A Zn-on-Si substitution in 3C-SiC (q = -2, n_def = 1 × 10²⁰ cm⁻³, no scattering by free carriers) was studied in r2SCAN + T-matrix and Boltzmann transport (remark: this method missed its lab check on dopants that give free carriers; the defect's scattering is probably a little low), where its average phonon-defect scattering rate at 2 THz equals 0.21 ns⁻¹, its average phonon-defect scattering rate at 3 THz equals 1.9 ns⁻¹, its average phonon-defect scattering rate at 4 THz equals 17 ns⁻¹, its average phonon-defect scattering rate at 6 THz equals 250 ns⁻¹, its average phonon-defect scattering rate at 8 THz equals 71 ns⁻¹ and its average phonon-defect scattering rate at 12 THz equals 87 ns⁻¹.